Computed values

Calculations on Nb$_{3}$Mn$_{5}$Al$_{2}$ (space group I4/m) with r²SCAN yield a calculated band gap of 0.00 eV.